DFT results

r2SCAN+rVV10 run on fcc nickel (remark: doubtful: the average over energy may be far from the value at the Fermi level itself, and can even change the other way) finished: density of states within about 0.4 eV of the Fermi energy = 1.169 states/eV per atom
DFT (LDA) run on orthorhombic Mo2NbS8W [Pmm2], I_S center (site 4 of 4), 1 out of 16 finished: density of states within about 0.4 eV of the Fermi energy = 0.139 states/eV per atom